First-principles data

When Ti(CH3)Cl3 on Si-terminated C54 TiSi2(111) with preadsorbed CH3 (8.8 nm⁻²) (1.36 nm² cell) is calculated with rev-vdW-DF2 (remark: the surface itself rearranges; an adsorbed state may be short-lived; it may split as it lands; may include a further rebuilding of the surface), the Ti-C bond length of the adsorbed species is 2.05 Å, the C-H bond length of the adsorbed species is 1.10 Å and the length of the longest Ti-Cl bond within the adsorbed species is 2.22 Å.